First-principles data

cubic diamond (carbon), substitutional Ag (Ag_C), charge -1, spin 1, about C3v symmetry, nucleus: C with 4 C at 1.50 to 1.57 Å, 2.56 Å from the atom with the most spin, mean of 6 alike by HSE06 → smallest-magnitude principal component of the carbon-13 HFC tensor -6.44 MHz, A(¹³C) principal value (second largest in magnitude) -7.62 MHz, principal ¹³C hyperfine coupling constant of largest magnitude -8.65 MHz, core-polarization contribution to the ¹³C isotropic hyperfine coupling constant 0.82 MHz
β-carborundum, Si-site Mn (Mn_Si), 3C polytype, charge +1, spin 1, about Td symmetry, nucleus: C with 4 Si at 1.88 to 1.89 Å, 4.75 Å from the atom with the most spin, mean of 12 alike by HSE06 (remark: may be spin-contaminated) → smallest-magnitude principal component of the carbon-13 HFC tensor -0.11 MHz, A(¹³C) principal value (second largest in magnitude) -0.18 MHz, principal ¹³C hyperfine coupling constant of largest magnitude -1.60 MHz, core-polarization contribution to the ¹³C isotropic hyperfine coupling constant 0.78 MHz